{"formula": "monoclinic Li2MgCd3Sc2Te8", "sg": "C2, No. 5", "xc": "r²SCANh", "calculated energy band gap [eV]": 2.62}
{"formula": "Cu2CdSnSSe3", "sg": "Cm", "case": "I substituting for Se (site 2 of 2), 1 in 12", "xc": "HSE06", "calculated E_gap (HOMO-LUMO) [eV]": 0.000}
{"formula": "tetragonal ScFeGe", "sg": "I4/mmm, No. 139", "case": "(100) slab, 7.8 Å film", "xc": "PBEsol", "surface energy σ [J/m^2]": 2.14}
{"formula": "L12 Fe3Ga", "case": "Ag(Fe), 1 in 24", "xc": "r²SCAN", "energy of substitution [eV]": 1.34}
{"formula": "monoclinic CuSn2GaO4", "sg": "C2/m, No. 12", "case": "(100) slab, 5.6 Å film", "xc": "PBEsol", "ionization potential (IP) [eV]": 4.53}
{"formula": "half-Heusler LiMgAs", "xc": "HSE06", "arithmetic mean of the Voigt and Reuss shear moduli [GPa]": 39.93, "Hill-averaged Young's modulus [GPa]": 94.92, "C11 [GPa]": 102.2, "C12 [GPa]": 25.10, "C44 [GPa]": 40.90, "VRH Poisson's ratio": 0.189}
{"formula": "cubic Ti3HfCN3", "sg": "Pm-3m, No. 221", "case": "Zr(Hf), 1 in 4", "xc": "r²SCAN", "N(E) within ~0.4 eV of E_F [states/eV per atom]": 0.374}
{"formula": "orthorhombic Sc2Co2Si", "sg": "Immm, No. 71", "case": "(100) slab, 5.6 Å film", "xc": "TM", "remark": "doubtful: it includes the strain energy of another functional's geometry", "surface energy σ [J/m^2]": 2.19}